DFT results

## rhombohedral Hf5Ga2Ge3 (R-3m, no. 166)
MACE-MPA-0 (machine-learned potential) results
ΔHf: -0.40 eV per atom

## orthorhombic LaPtGeSi (Cmcm, no. 63)
PBEsol results
ΔHf: -1.08 eV per atom

## Au3Ag (Pmm2)
LDA results
remark: doubtful: it includes the strain energy of another functional's geometry
ΔHf: 0.00 eV per atom

## tetragonal CrCoFe6 (I4/mmm, no. 139)
r2SCAN results
remark: doubtful
ΔHf: 0.01 eV per atom

## rhombohedral Ti2SbBi (R-3m, no. 166)
rSCAN results
remark: doubtful: it includes the strain energy of another functional's geometry
ΔHf: -0.21 eV per atom

## rhombohedral MgHf2N (R-3m, no. 166), started as C2/m
MACE-MPA-0 (machine-learned potential) results
ΔHf: -0.87 eV per atom

## orthorhombic WMoAuAl5 (Pmm2, no. 25)
PBEsol results
ΔHf: -0.27 eV per atom

## tetragonal VRuMn2 (P4/mmm, no. 123)
RPA@PBEsol results
remark: not the ground state; doubtful: it includes the strain energy of another functional's geometry
ΔHf: 0.00 eV per atom

## CdInPS (R3m)
PET-OMAD-S (machine-learned potential) results
ΔHf: -0.41 eV per atom

## orthorhombic CN2OSe2 (P212121, no. 19)
HSE06+D3(BJ) results
remark: doubtful: it includes the strain energy of another functional's geometry
ΔHf: 0.50 eV per atom

## CsCl-type CuZr
PET-OMat-S (machine-learned potential) results
ΔHf: -0.12 eV per atom

## tetragonal Mo4Ru2NiAl9 (P4mm, no. 99)
vdW-DF-C09 results
remark: doubtful: it includes the strain energy of another functional's geometry
ΔHf: -0.17 eV per atom

## rhombohedral Cd2HgZn2Te5 (R3m, no. 160)
LDA results
remark: doubtful: it includes the strain energy of another functional's geometry
ΔHf: -0.21 eV per atom

## hexagonal Ta4ZnTlC2 (P-6m2, no. 187)
mBEEF results
remark: doubtful: it includes the strain energy of another functional's geometry
ΔHf: -0.31 eV per atom

## tetragonal Sr4PBiS (I4mm, no. 107)
r2SCAN results
ΔHf: -1.35 eV per atom

## orthorhombic NbWIrCu (Pmm2, no. 25)
PBEsol results
ΔHf: -0.12 eV per atom